Computed values

According to Boltzmann equation in PET-MAD, on a structure that the potential relaxed and DFT didn't, Cd2Sn3O8 (C2/m) (temperature: 300) has an off-diagonal share of the lattice thermal conductivity at room temperature in an MLIP-based BTE calculation of 3.52 %, a 4ph share of the total scattering rate of heat-carrying phonons at room temperature (phonon BTE with an ML potential) of 5.4 %, a phonon mean free path at 50% cumulative lattice thermal conductivity at room temperature (BTE, machine-learning potential) of 67.7 nm, a κ_lat (a axis, 300 K, MLIP-BTE) of 6.63 W/m·K, a lattice thermal conductivity along the b axis at room temperature from the Boltzmann transport equation with a machine-learning potential of 8.67 W/m·K and a phonon thermal conductivity along the c axis at room temperature from the BTE with an ML potential of 10.52 W/m·K.
According to r²SCAN, the Zr₃Lu₄O₁₂(12̄0) surface (P1̄, no. 2) has an E_surf of 1.15 J/m^2.
At the r²SCAN level, AlZnGe₅P₃ (Imm2, no. 44) shows a K_0 of 78 GPa.
According to r2SCAN+rVV10, TiLaSiO₄N (Cc, no. 9) has a density ρ of 4.94 g/cm3, an energy above the convex hull of competing phases of 158 meV atom⁻¹ and a cohesive energy of the solid of 6.75 eV per atom.
According to r2SCAN+DMFT at 600 K with a fixed double counting, GaFe₁₂Si₃ (R3̄m, no. 166) has a DMFT-calculated visible light transmission (VLT) through a 10 nm metal layer of 24 %, a paramagnetic gap from the DMFT optics calculation of 0.0 eV, a DMFT optical conductivity integrated up to 0.5 eV, normalized to the band-structure value of 102 %, a DMFT absorption coefficient at 5000 nm of 21.0 per μm, a DMFT-calculated reflectivity R at λ = 5000 nm of 79 % and an α_sol (flat surface, DMFT) of 39 %.
At the r2SCAN+rVV10 level, Al₂Sr₃P₄ (C2/c, no. 15) shows a density ρ of 3.30 g/cm3, an energy above the convex hull of competing phases of -50 meV atom⁻¹ and a cohesive energy of the solid of 4.25 eV per atom.
According to HSE06, Sn₄Ga₃Hg₂Cu₃Te₁₆ (P4̄, no. 81) has a net magnetization of 0.00 μB per atom.
According to r2SCAN+U, Ba6Mn5O15 (R32) (temperature: 300) has a 4-phonon to total scattering rate ratio τ_4ph⁻¹/τ_tot⁻¹ for heat-carrying modes (phonon BTE, r2SCAN+U, 300 K) of 6.0 % and a mean free path at which the normalized cumulative κ_ph reaches 0.5 at room temperature in r²SCAN+U BTE calculations of 26.0 nm.
At the r²SCAN level, ThIrSb (Pnma) shows a net magnetization of 0.00 μB per atom.
According to r2SCAN, of the electrons alone, at long wavelengths, calcium monoaluminate (R3, no. 146) has a Δn of 0.036 and a refraction index of 1.466. In experiments on CaAl2O4 (P21/c), the size of the birefringence is 0.02 (single crystal, at 589 nm) and the refractive index is 1.643 (at 589 nm).
At the r2SCAN+U level, Ni7O10 (P2/m) shows a maximum atomic magnetic moment μ_max of 1.66 μ_B, a saturation magnetic polarisation J_s of 0.00 T and an energy by which FM order is favored over the best competing order of -82 meV per magnetic atom.
At the r²SCAN level, Ta3W2B12 (R-3m) shows a K_0 of 303 GPa.
At the HSE06 level, mercury(I) tungstate (P2₁/c, no. 14) shows a V/N of 19.8 Å3/atom.
At the r²SCAN level, SnAu₄Cu (R3, no. 146) shows a v_F (rms) of 9.28 10⁵ m/s, a ħω_p,a of 6.23 eV, a b-axis plasma energy ħω_p of 6.23 eV and a c-axis plasma frequency of 5.66 eV.
According to r²SCAN, Pd₆YCaB (F4̄3m, no. 216) has a shear modulus of elasticity of 41.1 GPa and a Young modulus of 112 GPa.
According to ensemble Monte Carlo (on r2SCAN's valleys corrected by HSE06), In₆BeAs₄Se₄ (F4̄3m, no. 216) (bands: hse06, direction: fastest, kelvin: 300, field: 100, length: 50) has a peak drift velocity v_p of electrons of 1.78 10⁷ cm/s, an electric field to reach 90% of the maximum electron drift velocity of 11 kV/cm, a field E_peak of maximum electron drift velocity of 15 kV/cm, a relative decrease in electron velocity between the peak-velocity field and twice that field of 27 %, a v_drift (electrons, F = 100 kV/cm) of 0.74 10⁷ cm/s and an ensemble-averaged electron energy at a field strength of 100 kV/cm of 0.979 eV.
According to r²SCAN, Nb₁₀Ta₅Ba₂O₃₂ (P1̄, no. 2) has a V/N of 12.8 Å3/atom.
According to G0W0 from r2SCAN, Rb4SnO4 (P21/c) (start: r²SCAN) has a minimum direct band gap E_g (G0W0 on r2SCAN) of 4.82 eV and a G₀W₀/r²SCAN gap difference E_g(direct) − E_g(fundamental) of 0.05 eV.
According to r²SCAN, Ba₂SiSb₄ (P1̄, no. 2) has a net magnetization of 0.00 μB per atom.
At the r²SCAN level, Au₄Nb (I4/mmm, no. 139) shows a K_0 of 162 GPa.
At the r²SCAN level, PdNbTiLi (P4/nmm, no. 129) shows a density ρ of 6.55 g/cm3, an energy above the convex hull of competing phases of 23 meV atom⁻¹ and a Fermi-level density of states of 0.70 per eV per atom.
At the r²SCAN level, ordered Hf₀.₇₅Ti₀.₂₅O₂ (P1̄, no. 2) shows a net magnetization of 0.00 μB per atom.
According to r²SCAN, YSbTe₄ (Pccm, no. 49) has a v_F (rms) of 12.33 10⁵ m/s, a ħω_p,a of 7.31 eV, a b-axis plasma energy ħω_p of 0.86 eV, a c-axis plasma frequency of 6.91 eV and a r2SCAN plasma frequency spread Δω_p (max − min) of 6.46 eV.
According to r²SCAN, the VNaN₂(111) surface (I4̄2d, no. 122) has an E_surf of 1.57 J/m^2.